Au3La2Ge in Fmmm by DFT-r2SCAN → average volume per atom 24.1 Å³ per atom
BeZr3O in Cmcm by DFT-r2SCAN → average volume per atom 15.9 Å³ per atom
orthorhombic MnSmO3 by DFT-r2SCAN (remark: 4f levels left out) → calculated direct gap Eg^dir 1.16 eV
Sc24In7AsS48 in R3 by r2SCANh → E_form -1.81 eV/atom
Hg8Zn7VO16 in C2/m by r2SCANh → net spin moment 0.00 Bohr magnetons per atom
Al3Mn4 in C2/m by DFT-r2SCAN → bulk modulus 75 GPa
MoIn6O12 in R-3 by DD-RSH-CAM with spin-orbit coupling → calculated E_gap 4.50 eV
Li2Pd3Cu3 in Pmmm, (112) surface by RPA, on RPBE's structures → hydrogen adsorption energy in the random phase approximation -0.52 eV
Mg3Pd3Zn2 in Immm, (114) surface by DFT-r2SCAN → surface formation energy 1.15 J m-2
Ni6MgSi4 in R-3m, (10-11)-oriented surface, non-spin-polarized by DFT-r2SCAN → surface formation energy 1.63 J m-2
Sc8BiS4 in I4/m by r2SCAN+rVV10 → average volume per atom 20.7 Å³ per atom
Al7GaLa8O24 in Pm-3m, (110)-oriented surface by DFT-r2SCAN → surface formation energy 1.96 J m-2
CuPrGe in P-6m2 by DFT-r2SCAN → average volume per atom 21.4 Å³ per atom
HgHo2O4 in C2/m by DFT-HSE06 (remark: 4f levels left out) → calculated direct gap Eg^dir 3.86 eV, calculated band gap including spin-orbit coupling 3.64 eV
HgBeGe2As4 in I-4, start: r²SCAN by G0W0@r2SCAN → lowest direct Eg^QP (G0W0 from r2SCAN) 0.82 eV, difference between the direct and fundamental band gaps (G0W0 from r2SCAN) 0.00 eV
MoScN2 in P63/mmc by DFT-r2SCAN → net spin moment 0.00 Bohr magnetons per atom